First-principles data

r2SCAN+U, quasi-harmonic to first order gives orthorhombic Sr₁₀Fe₁₀O₂₉ (Pmmm, no. 47) a r2SCAN+U CTE along c at 300 K of 12.5 10⁻⁶/K.